r2SCAN gives monoclinic MoRe₇Al₄ (Cm) an E_form of -0.29 eV atom⁻¹.
r2SCAN gives YZrGa4 (I-4m2) an E_form of -0.57 eV atom⁻¹.